DFT results

According to r²SCAN, Al1 Ta2 Zn3 [P6_3/mmc, hexagonal] has an intraband plasma frequency of 3.52 eV, an RMS Fermi velocity of 4.27 ×10⁵ m/s, a λ × ρ_0 of 17.8 ×10⁻¹⁶ Ω m², a lowest plasma frequency ω_p of 2.91 eV, a highest plasma frequency ω_p in any direction of 4.49 eV and a figure of merit ρλ along the optimal transport axis of 11.9 ×10⁻¹⁶ Ω m².